DFT results

Formula	Space group	Theory	Plasma frequency [eV]	Rms Fermi velocity [×10⁵ m/s]	Resistivity times mean free path [×10⁻¹⁶ Ω m²]	Lowest plasma frequency [eV]	Highest plasma frequency [eV]	Resistivity times mean free path along best axis [×10⁻¹⁶ Ω m²]
CaNi2P2	P4/nmm	r2SCAN	4.17	3.87	12.4	3.22	4.58	10.4